First-principles data

| formula | space group | theory | result |
|---|---|---|---|
| VTaC | #157 | DFT-PBEsol | electron-phonon resistivity at 300 K 33.2 μΩ-cm |
| TaZr₄ScSi₄ | #83 | PET-OMat-S (machine-learned potential) | E_f -0.84 eV atom⁻¹ |